First-principles data

PET-OMat-S (machine-learned potential) gives Mn<sub>8</sub>Pd [I4/mmm] a lowest optical phonon at the zone centre (negative if imaginary) of 90.83 cm⁻¹. PBEsol gives RbCaAs [P4/nmm] a lowest optical phonon at the zone centre (negative if imaginary) of 45.78 cm⁻¹, a mean electronic relative permittivity of 5.978 and a long-wavelength refractive index (mean over directions) of 2.445. r2SCAN predicts that Al<sub>5</sub>N<sub>2</sub>P<sub>3</sub> [R3m] has a lowest optical phonon at the zone centre (negative if imaginary) of 79.44 cm⁻¹. HSE06 gives BaSr2Sb2 [P-3m1] a lowest optical phonon at the zone centre (negative if imaginary) of 63.93 cm⁻¹.